{"formula": "CoNiSi4", "sg": "P4/nmm", "case": "+5.4% shear strain between [001] and [100]", "xc": "RPBE", "theoretical band gap [eV]": 0.00}
{"formula": "Fe2PtPd", "sg": "Pmm2", "xc": "EAM (force field)", "volume [Å³ per atom]": 12.9}
{"formula": "Ta2NbC3", "sg": "P-3m1", "xc": "r2SCAN meta-GGA", "volume [Å³ per atom]": 11.2}
{"formula": "Hf2S2SeTe", "sg": "P3m1", "case": "+2.4% biaxial strain in the (0001) plane", "xc": "rev-vdW-DF2", "theoretical band gap [eV]": 0.00}